{"compound": "Ga2TiZn", "space_group": "P4/mmm, no. 123", "method": "HSE03", "V/N [A^3/atom]": 15.1}
{"compound": "AlGaPbBr6", "space_group": "R3", "system": "+0.5% uniaxial strain along [11-20]", "method": "SevenNet-0+D3(BJ) (machine-learned potential)", "V/N [A^3/atom]": 32.8}